First-principles data

At the transition-state theory on r2SCAN+rVV10 (no better than guessing on published processes) level, the initial uptake of tetrakis(dimethylamido)zirconium after the inhibitor bis(dimethylamino)dimethylsilane (100 Pa; a full layer wherever it stays) on pristine Cu(111) against hydroxylated m-ZrO2(-111) carrying 4.5 μ-OH per nm² (precursor partial pressure 10 Pa) (remark: this method missed its lab check on sticking probabilities; first steps on ideal surfaces, not a film's selectivity; this approach missed its lab check on selectivity; uptake on Cu(111) may be too high; uptake on ZrO2 may be too low) shows a log10 of the Cu(111)/ZrO2 uptake rate ratio at 150 °C of 51.8 and a log10 of the Cu(111)/ZrO2 uptake rate ratio at 250 °C of 44.3.